DFT (r2SCAN) predicts that GaAu6Zr (C2/m) has a R(450 nm) of 57 %, a R(550 nm) of 58 %, a R(633 nm) of 63 % and a R(650 nm) of 64 %.

DFT (r2SCAN) predicts that Ir3CaSi2 (Imma) has a R(450 nm) of 45 %, a R(550 nm) of 37 %, a R(633 nm) of 48 % and a R(650 nm) of 50 %.